With DD-PBE0 on HSE06 geometries, we obtain for P substituting for O (P$_\text{O}$) in α-quartz silica (charge +1, spin 1, about C1 symmetry, nucleus: P with 2 Si at 2.21 to 2.23 Å, part of the defect and with the most spin) (remark: the ground state is unsure; the isotropic part lacks core polarization) a ³¹P Fermi contact hyperfine constant of 523 MHz and an anisotropic part of the ³¹P hyperfine tensor, (A∥ − a$_{iso}$)/2 of -149 MHz. With HSE06 (partly with r²SCAN force constants) + T-matrix and Boltzmann transport, we obtain for Y substituting for In (Y$_\text{In}$) in bixbyite indium oxide [Ia$\bar{3}$, #206] (In(C2) site, charge q = 0, n$_{def}$ = 1e20 cm⁻³) (remark: the same calculation in r2SCAN missed its lab check) a κ$_{lat}$(200 K) of 21.6 W/m-K, a κ$_{lat}$(400 K) of 9.16 W/m-K and a κ$_{lat}$(600 K) of 6.14 W/m-K. With r2SCAN, we obtain for substitutional Ga (Ga$_\text{C}$) in diamond (carbon) (total magnetic moment 1 μB for q = 0 and 0 μB for q = -1) (remark: such values missed their lab check) a Franck–Condon relaxation energy in charge state 0 after a vertical transition from charge state -1 of 0.08 eV, a Huang–Rhys S of the final charge state 0 after a vertical transition at the geometry of charge state -1 of 1.1, an accepting-mode phonon energy ħΩ for charge state 0, along the 0/-1 configuration coordinate of 71 meV, a Franck–Condon relaxation energy in charge state -1 after a vertical transition from charge state 0 of 0.19 eV, a Huang–Rhys S of the final charge state -1 after a vertical transition at the geometry of charge state 0 of 2.1 and an accepting-mode phonon energy ħΩ for charge state -1, along the 0/-1 configuration coordinate of 89 meV. With PBEsol on rescaled r²SCAN geometries, we obtain for an unsupported (110) film with a thickness of 0.84 nm, made of ruthenium aluminide (RuAl) [Pm$\bar{3}$m, #221] (4 monolayers, 300 K, transport along [001]) (remark: not checked against measurements; functionals differ widely on its moments) a ballistic-limit G/W (chemical potential shift Δμ = -0.2 eV) of 11.8 G₀/nm, a ballistic-limit G/W (chemical potential shift Δμ = -0.1 eV) of 11.7 G₀/nm, a ballistic-limit G/W (chemical potential shift Δμ = +0.1 eV) of 13.2 G₀/nm and a ballistic-limit G/W (chemical potential shift Δμ = +0.2 eV) of 11.9 G₀/nm. With rev-vdW-DF2, we obtain for Mo(C$_{2}$H$_{4}$)F$_{4}$ on the (110) surface of molybdenum (remark: some starts fell apart, so it may be short-lived) a nearest-neighbour distance from adsorbate Mo to surface Mo of 2.57 angstrom, a shortest C–Mo bond length between adsorbate and surface of 2.31 angstrom, a shortest H–Mo bond length between adsorbate and surface of 2.04 angstrom, a shortest F–Mo bond length between adsorbate and surface of 2.12 angstrom, a d$_{max}$(C-H) within the adsorbate of 1.15 angstrom and a d_Mo–C of the adsorbed species of 2.30 angstrom. With ωB97X-D3(BJ), we obtain for gaseous GeH2(OMe2) (name: (dimethyl ether)dihydridogermanium) a zero-point vibrational energy of 2.624 eV. With r²SCAN+rVV10, we obtain for C2H6 adsorbed on Si(100)-(2×1), with one OH and one H on each dimer, and every OH on the same side of the row (coverage 0.85 per nm², intact) a net Bader charge of the adsorbate of 0.00 e and a change in vacuum level on adsorption of -0.05 eV. Calculations on B3 (zinc blende) Al$_{0.83}$Sc$_{0.17}$N with compensating vacancy fractions of 2.08% on the cation site and 2.08% on the N site (zero stress, one Al$_{39}$Sc$_{8}$N$_{47}$ special quasirandom structure (SQS)) with HSE06 on r²SCAN+rVV10 geometries (remark: not checked against measurements) yield a valence-band maximum relative to that of the wurtzite phase, aligned at the anions of 0.12 eV and a CBM relative to wurtzite CBM (aligned at the anions) of -0.43 eV. With PBE0-D3(BJ), we obtain for gaseous PH2(hmds) (hmds: bis(trimethylsilyl)amido) a molecular dipole moment of 1.15 D, a HOMO level of -6.88 eV, a computed HOMO–LUMO gap of 6.54 eV, a ZPVE of 650.0 kJ/mol, a standard molar entropy S°_m(298 K) of 549 J/(mol K) and a harmonic IR peak position of the most intense band of 938 cm⁻¹. Calculations on the aqueous cleavage of the Hf-O bond of Hf(OH)2F-OHf(OH)3 (a cluster model of HfO2) by H2O2 (keeping its O-O bond) (3 further explicit waters, etchant at 1 mol/L, a path on which the metal first binds the new group) with LC-ωPBE-D3(BJ)/SMD//B3LYP-D4 (remark: this method missed its lab check; no saddle was found, so a constrained structure stands in for it; includes the metal's uptake of water; the metal may hold too few waters; forms with a further bridge, which can be much lower, were left out) yield a first transition-state free energy referenced to the reactants at infinite separation (hafnium–oxygen bond formation, 25 °C) of -47.2 kJ/mol. Calculations on the (101) surface plane of zirconium trialuminide (ZrAl$_{3}$) [I4/mmm, #139] (outer planes as cut: Zr/Al/Al/Al at depths of 0.0/0.5/1.0/1.5 Å, axes: 4.0 × 4.0 × 17.3 Å) with optB88-vdW//rev-vdW-DF2 (remark: not checked against measurements) yield a vacuum work function of 3.7 eV. In the lab, ZrAl3 (phase not stated) shows a work function of 3.31 eV (1400 K, approximate). Calculations on the ligand transfer F* + NbCl5 → Cl* + NbFCl4, which hands Cl to a top Hf atom (originally bonded to 5 F and 1 O) on amorphous HfO$_{2}$ film surface carrying 6.7 fluorine atoms per nm² (1.19 nm² slab cell) with rev-vdW-DF2//r²SCAN+rVV10 (remark: not checked against measurements; one patch of a glass that a learned potential made; the surface is metastable, as it has a lower form) yield a pre-reaction adsorption energy, negative for a bound state of -1.11 eV and an energy of the adsorbed products relative to the separated reactants, before desorption of -0.51 eV. Calculations on the gas-phase reaction Sc(iPr)Cl2 → ScCl2 + iPr with a collision-limit estimate on CCSD(T)//PBE0-D3(BJ) (remark: not checked against measurements) yield a log10(k∞,max/s⁻¹) at 200 °C of -11.3, a log10(k∞,max/s⁻¹) at 300 °C of -6.0 and a log10(k∞,max/s⁻¹) at 400 °C of -2.3. With r²SCAN+rVV10, we obtain for a single Au atom on freestanding graphene with a four-atom vacancy (one C atom and its three neighbours missing) (at its final position after adsorption) a Bader charge of Au of 0.50 e, a Hirshfeld atomic spin moment, Au of 0.04 μB, a total magnetic moment of 1 μB and a minimum Au–C distance of 1.96 angstrom. Calculations on the H–B complex (H$_\text{i}$–B$_\text{Si}$) in beta-silicon nitride (charge -1, spin 1/2, about C1 symmetry, nucleus: B with 4 N at 1.60 to 1.62 Å, part of the defect, 2.94 Å from the atom with the most spin) with HSE06 (remark: this charge is never the stable one) yield a boron-11 quadrupole coupling constant (QCC) of -0.30 MHz, an EFG asymmetry parameter η of 0.55 and a N↑ − N↓ in the atom's Voronoi cell of 0.000 electrons. With HSE06 ΔSCF on r²SCAN geometries, we obtain for the H–B complex (H$_\text{i}$–B$_\text{Mg}$) in magnesium oxide (MgO) (charge +2, atom: Mg with 6 O at 1.99 to 2.18 Å and 1 B at 2.42 Å, 2.4 Å from the defect) (remark: such values missed their lab check, which had only other elements; the frozen core may make Mg's shifts 10 to 20% too large) a Mg 2p binding energy shift with respect to the pristine bulk of 1.06 eV. With PBEsol, we obtain for the band of the skeletal bend at Al bonded to six O (mixed with the antisymmetric Al-O stretch of O bonded to two Al and Hf; skeletal bend at Hf bonded to six O; one mode per cell) at the reacting site after the step O-H* + Hf(OMe)4 → O-Hf(OMe)3* + MeOH on surface-hydroxylated α-Al$_{2}$O$_{3}$(0001) with bridge-bonded OH at an areal density of 15.3 nm⁻² (1.4 nm² per periodic cell) (remark: not checked against measurements; the product may have lower forms; less sure, as it couples to atoms that were held) an I$_{IR}$ per cell (E ⊥ surface) of 42 km/mol. Calculations on F interstitial migration in rock salt zirconium nitride (path: the lowest for long-range travel) with PBEsol (remark: not checked against measurements) yield a migration energy E$_{m}$ at ΔV/V$_{0}$ = -1.5% (hydrostatic) of 1.961 eV, a migration energy E$_{m}$ at ΔV/V$_{0}$ = +1.5% (hydrostatic) of 1.761 eV, a minimum hopping barrier among orientations at ε$_{biaxial}$ = -2% in the (001) plane of 1.674 eV, a minimum hopping barrier among orientations at ε$_{biaxial}$ = +2% in the (001) plane of 1.190 eV, an E$_{m}$ under [100] uniaxial stress at -1% strain (most favourable orientation) of 1.663 eV and an E$_{m}$ under [100] uniaxial stress at +1% strain (most favourable orientation) of 1.680 eV. Calculations on the reaction BuSH → SBu* + H* (by S-H scission; BuSH = butanethiol) on H-passivated Ge(100)-2×1 with each dimer atom bonded to one H (10 Pa gas pressure, 1.28 nm² cell) with transition-state theory on r²SCAN+rVV10 (remark: this method missed its lab check on sticking probabilities; the product can fall back, so it assumes a further step that takes 1 s) yield a log10(net TOF / s⁻¹) at 150 °C, without competing reactions of -12.3, a log10(net TOF / s⁻¹) at 250 °C, without competing reactions of -10.2, a log10(net TOF / s⁻¹) at 350 °C, without competing reactions of -10.4 and a log10(net TOF / s⁻¹) at 450 °C, without competing reactions of -10.8. With r²SCAN+rVV10//rev-vdW-DF2, we obtain for CH$_{2}$OH(a) → CH$_{2}$(a) + OH(a), Ti$_{5}$Si$_{3}$(0001), Si/Ti termination (remark: not checked against measurements; run without spin, with rev-vdW-DF2's change with spin added; the program warned about an electronic state) a Δ$_{r}$E for separately adsorbed species of -2.19 eV. Calculations on a Ga atom (with a share of the trapped electrons; neighbours O at 1.85, 1.93 and 1.97 Å; nearest metal Zn at 2.42 Å; 1.53 Å from the defect) at an O vacancy (charge 0; the missing O was bonded to 1 Ga and 3 Zn; nearest metals Ga at 1.5 Å, Zn at 1.5 Å, Zn at 2.6 Å, Zn at 2.7 Å and Ga at 3.6 Å) in amorphous InGaZnO4 with r2SCAN (remark: such values missed their lab check; a learned potential made the glass) yield a ⁷¹Ga NMR quadrupolar coupling parameter C_Q of -30.0 MHz and an EFG asymmetry parameter η of 0.53. Calculations on a Zn atom (bonded to 4 O at 1.87 to 2.00 Å) in amorphous In-Ga-Zn oxide (In:Ga:Zn = 5:1:3) (defect-free, quenched sample 2) with r²SCAN with semicore states (remark: such values missed their lab check; a learned potential made the glass) yield a C_Q(⁶⁷Zn) of -23.2 MHz. Calculations on perovskite-type SrTiO$_{3}$ (epitaxial (001) film, -1% in-plane biaxial strain, I4cm symmetry) with PBEsol (remark: not checked against measurements) yield a lowest Γ-point optical phonon frequency (20-atom cell, no LO-TO splitting) of 57 cm⁻¹ and a highest long-wavelength optical phonon frequency (20-atom cell, no longitudinal-transverse splitting) of 826 cm⁻¹. Calculations on CH$_{3}$O(ads) → CH$_{3}$(ads) + O(ads) on Si-terminated CoSi$_{2}$(111) with rev-vdW-DF2 (remark: not checked against measurements) yield a Δ$_{r}$E for separately adsorbed species of -0.32 eV.